DFT results

Compound  Symmetry  System  Theory  Surface energy σ [J/m²]
HfSnO₄  P2₁/c  (101) surface plane  r2SCAN meta-GGA  1.56